rev-vdW-DF2 gives Al(iPrNC(CH3)NiPr)I2 on Al-terminated Ni2Al3(10-11) (iPr-amd: N,N'-diisopropylacetamidinate) (remark: this method missed its lab check on binding energies; some starts fell apart, so it may be short-lived) a harmonic Gibbs free energy of adsorption at 10 Pa and 200 °C of -0.55 eV, a harmonic Gibbs free energy of adsorption at 10 Pa and 300 °C of -0.21 eV and a harmonic Gibbs free energy of adsorption at 10 Pa and 400 °C of 0.13 eV.